First-principles data

Crystal; Space group; System; Functional; Remark; Result
orthorhombic CaMg2Rh; No. 62; -; DFT-HSE06; -; electronic density of states near the Fermi level (within about 0.4 eV) 0.417 states/eV per atom
triclinic Au3Sn2Sb2; No. 2; -; DFT-PBEsol; -; electronic density of states near the Fermi level (within about 0.4 eV) 0.405 states/eV per atom
Ag2MoBr6; -; neutral Mo(Ag) center in a sheet, 36-atom supercell; DFT-PBEsol; -; "electronic density of states near the Fermi level (within about 0.4 eV) 0.434 states/eV per atom; spin polarization near the Fermi level 89.73 %; net μ_spin per cell 13 μ_B; largest atomic spin magnetic moment 2.250 μ_B"
BaMg4In8; C2/m; neutral In vacancy (site 1 of 4), 26-atom cell; DFT-HSE06; -; electronic density of states near the Fermi level (within about 0.4 eV) 0.373 states/eV per atom
hexagonal Pt2Si; No. 189; Ge(Si) center (site 1 of 2), x_Ge = 5.56%; BEEF-vdW; -; electronic density of states near the Fermi level (within about 0.4 eV) 0.205 states/eV per atom
rhombohedral Zr2V3Al; No. 166; -; DFT-PBEsol; -; electronic density of states near the Fermi level (within about 0.4 eV) 1.502 states/eV per atom
CoCu3Al6; P3m1; -; DFT-HSE06; -; electronic density of states near the Fermi level (within about 0.4 eV) 0.152 states/eV per atom
orthorhombic NbV4Ru; No. 38; -; DFT-PBEsol; -; "electronic density of states near the Fermi level (within about 0.4 eV) 0.995 states/eV per atom; E_mix (ref. Nb5Ru and V5Ru, both Cmmm) 39.00 meV/atom"
hexagonal LaCu2Al3; No. 191; Ag(Cu) center, 1 out of 18; DFT (LDA); -; electronic density of states near the Fermi level (within about 0.4 eV) 0.339 states/eV per atom
trigonal FeCo3Ni8; No. 162; -; DFT-r2SCAN; -; "electronic density of states near the Fermi level (within about 0.4 eV) 0.928 states/eV per atom; spin polarization near the Fermi level -69.38 %; Voigt–Reuss–Hill shear modulus 95.92 GPa; Hill Young's modulus EH 251.1 GPa; C11 365.8 GPa; C12 177.6 GPa"
tetragonal RuZnSn4; No. 140; Cu(Ru) center, 1 out of 4; DFT-r2SCAN; doubtful; electronic density of states near the Fermi level (within about 0.4 eV) 0.390 states/eV per atom
monoclinic Ti4CoPt3Si4; No. 6; Ag(Pt) center (site 2 of 3), 1 out of 6; DFT-HSE06; -; electronic density of states near the Fermi level (within about 0.4 eV) 0.321 states/eV per atom